A Zr atom occupying a Mg lattice site in magnesium aluminum oxide spinel was studied in r2SCAN, where its nearest-neighbour Zr–O distance, charge state +1 equals 2.03 angstrom, its Zr displacement from the ideal lattice site, charge state +1 equals 0.05 angstrom, its nearest-neighbour Zr–O distance, charge state 0 equals 2.06 angstrom and its Zr displacement from the ideal lattice site, charge state 0 equals 0.17 angstrom.